At the r²SCAN level, GdCuGa3 (space group I4mm) (remark: the magnetic order is undecided) shows a magnetic moment of 1.42 μ_B/atom. At the r2SCAN+rVV10 level, CuGaI4 (space group P-42c) shows a magnetic moment of 0.00 μ_B/atom. According to r2SCAN+U+rVV10, MnPoBr6 (space group P-31c) (remark: the magnetic order is undecided) has a magnetic moment of 0.00 μ_B/atom. According to r2SCAN+rVV10, calcite (CaCO3) has a magnetic moment of 0.00 μ_B/atom. At the PBE level, Ni6MgCaC2 (space group Fm-3m) shows a magnetic moment of 0.04 μ_B/atom. According to r²SCAN, ReW3ScB5 (space group Cmcm) has a magnetic moment of 0.00 μ_B/atom. According to r2SCAN+rVV10, NiSb3 (space group Im-3) has a magnetic moment of 0.00 μ_B/atom. At the r²SCAN level, Bi3In2K (space group P-421m) shows a magnetic moment of 0.00 μ_B/atom.